Relaxed structures from a DFT study of the gas-phase ligand exchange WH(CH3)5 + AlH3 → WH2(CH3)4 + AlH2(CH3)

They can include metastable forms and fragments. Learned potentials proposed many of the starting structures.

A free molecule (5 C, 16 H and 1 W atoms, singlet), relaxed in ωB97X-D3(BJ):
22
pbc="F F F"
W -0.049 -0.161 0.136
C 0.036 1.703 1.158
H 0.823 1.543 1.922
H 0.378 2.512 0.492
H -0.882 2.031 1.666
C -1.776 0.884 -0.651
H -2.341 0.391 -1.45
H -2.445 1.009 0.221
H -1.49 1.895 -0.99
C -0.116 -1.509 1.74
H 0.072 -2.547 1.419
H -1.086 -1.485 2.263
H 0.679 -1.205 2.448
C 2.033 -0.132 -0.3
H 2.303 0.745 -0.91
H 2.455 -1.031 -0.77
H 2.503 -0.004 0.696
C 0.003 -0.75 -1.948
H -0.959 -0.878 -2.459
H 0.527 -1.724 -1.947
H 0.623 -0.047 -2.529
H -1.291 -1.24 -0.207

The products' complex (1 Al, 5 C, 19 H and 1 W atoms, singlet), relaxed in ωB97X-D3(BJ):
26
pbc="F F F"
W 0.115 0.018 -0.536
C -0.706 -0.104 3.477
H 0.139 -0.792 3.655
H -1.457 -0.28 4.264
H -0.306 0.917 3.613
C 1.591 -1.481 -0.166
H 1.503 -2.214 -0.988
H 2.565 -0.974 -0.282
H 1.578 -2.014 0.791
C -1.657 -0.472 -1.593
H -1.377 -1.332 -2.231
H -2.583 -0.707 -1.056
H -1.833 0.391 -2.264
C 1.15 0.246 -2.429
H 2.21 0.525 -2.327
H 1.105 -0.698 -3
H 0.655 1.021 -3.04
C 0.661 2.062 -0.247
H 0.38 2.559 0.687
H 1.76 2.094 -0.355
H 0.232 2.623 -1.097
H -0.661 -1.284 0.437
Al -1.424 -0.335 1.677
H 0.527 0.162 1.114
H -1.211 0.811 0.389
H -2.958 -0.742 1.506

The reactants' complex (1 Al, 5 C, 19 H and 1 W atoms, singlet), relaxed in ωB97X-D3(BJ):
26
pbc="F F F"
W 0.167 -0.065 0.014
C 0.8 1.87 0.694
H 1.492 1.655 1.529
H 1.38 2.365 -0.101
H 0.023 2.555 1.051
C -1.377 1.263 -0.85
H -2.193 0.788 -1.409
H -1.806 2.03 -0.192
H -0.725 1.776 -1.581
C 0.555 -1.587 1.442
H 0.986 -2.41 0.842
H -0.219 -1.993 2.102
H 1.374 -1.172 2.058
C 2.259 -0.181 -0.536
H 2.5 0.533 -1.339
H 2.521 -1.19 -0.894
H 2.909 0.05 0.324
C -0.051 -0.851 -1.972
H -1.069 -0.938 -2.368
H 0.395 -1.861 -1.919
H 0.558 -0.254 -2.67
H -1.337 -1.112 -0.05
Al -2.287 -0.473 1.214
H -2.42 -1.56 2.365
H -0.857 0.423 1.454
H -3.577 0.341 0.794
